With r2SCAN+D3(BJ)-ATM, we obtain for neutral interstitial Ga in InGa7Se5S3 (P3m1) (48 atoms per supercell) (remark: doubtful) a calculated widest gap near the Fermi level of 1.232 eV.
Calculations on substitutional Hf on the Ta site (12-fold site) in Ta7Cu6 (R-3m) (1 out of 28) with DFT-PBEsol yield a density of states within about 0.4 eV of the Fermi level of 0.770 states/eV per atom.
With hybrid DFT (HSE06), we obtain for Cd substituting for Au in LaAuCu4 (F-43m) (1 in 4) a density of states within about 0.4 eV of the Fermi level of 0.347 states/eV per atom.
Calculations on an atomically thin sheet of HfTiS2Se2 with HSE12s yield an ionization potential of 6.16 eV.
Calculations on the (101) facet of Cs2TeCl4I2 (I4/mmm) (18.8 Å thick layer) with hybrid DFT (HSE06) yield an ionization potential of 6.19 eV.
Calculations on Sr3In2As4 (C2/m) with MS1 yield an electron effective mass of 0.35 m_e.
Calculations on the (11-20) facet of In2AlNAs2 (P3m1) (7.9 Å thick layer) with hybrid DFT (HSE06) yield a calculated smallest direct gap of 1.163 eV.
Calculations on SrNiAl2 (R3m) with PBEsol+DMFT yield a largest lasting moment of a d shell in the paramagnet of 0.042 μB and a largest instantaneous moment of a d shell of 0.931 μB.
Calculations on the (11-20) facet of ScCuOS (R-3m) (5.4 Å thick layer) with hybrid DFT (HSE06) yield a mean distance to the nearest neighbour of 2.142 Å, a distance between the film's outermost nuclei of 4.145 Å and a shortest distance between two atoms of 1.993 Å.
With DFT-PBEsol, we obtain for the (311) facet of Ni2B (dinickel boride) (Fm-3m) (8.7 Å thick layer) a surface energy of 2.82 J/m2.
Calculations on neutral H in an interstitial position in CaLa2Se4 (P2/m) (28-atom simulation cell, with respect to the elemental phases) with r2SCAN+D4 yield a formation energy of 1.34 eV.
With DFT (LDA), we obtain for the (110) facet of Sc2Cu2Sn (Cmmm) (11.8 Å thick layer) a work function of 3.59 eV.